Computed values

When SnGeTe₂ (Pmn2₁) is calculated with rev-vdW-DF2, the electronic DOS in a window of about ±0.4 eV centered on the Fermi energy is 0.082 states/eV per atom.